We ran r²SCAN on a neutral Si vacancy (site 3 of 6) in Sn2Si6C5Ge3 (space group Pm) (32-atom cell, from the pure elements) and found that its ΔE_f is -1.59 eV. When Ga substituting for Cr in BaCrP₂O₇ (space group No. 2) (1 out of 4) is calculated with r²SCAN, the theoretical largest E_g near the Fermi energy is 1.132 eV. When a neutral N self-interstitial in Hf₂Zr₃C₂N₃ (space group No. 8) (30-atom cell, μ_i = μ_i(pure element)) is calculated with GGA-PBEsol, the ΔE_f is 2.23 eV. When a (0001) slab of EuHg₃ (≈8-Å-thick layer) is calculated with DFT-LDA (remark: not the ground state), the magnetic moment per atom is 1.86 Bohr magnetons per atom. When a Mo₄Rh₅Zn(1 1 0) slab (space group No. 123) (3.9 Å thin film) is calculated with HSE (remark: doubtful: it includes the strain energy of another functional's geometry), the surface energy is 2.67 J/m^2. When W substituting for Nb in ZrTaNb₂ (space group No. 123) (W doping level: 25%) is calculated with DFT-LDA, the density of states N(E) averaged over approximately E_F ± 0.4 eV is 1.369 states/eV per atom. When ZrSnPtSeS₅ (space group No. 8) is calculated with rev-vdW-DF2, the conduction-band effective mass is 0.81 mₑ. When MgZn5STe2Se3 (space group Pm) is calculated with r²SCAN, the conduction-band effective mass is 0.16 mₑ. When Ti substituting for Hf in Mg2HfZrRh4 (space group P4/mmm) (1 in 4) is calculated with r²SCAN, the density of states N(E) averaged over approximately E_F ± 0.4 eV is 0.284 states/eV per atom. When a sheet of SiS2 is calculated with HSE, the VBM depth below vacuum is 7.07 eV. When TaNb₅Ir₂ (space group No. 115) is calculated with HISS, the density of states N(E) averaged over approximately E_F ± 0.4 eV is 0.425 states/eV per atom. When a neutral O vacancy (site 4 of 10) in Li6CuB4O10 (space group P1) (42-atom cell, from the pure elements) is calculated with MACE-MPA-0 (machine-learned potential), the ΔE_f is 4.66 eV.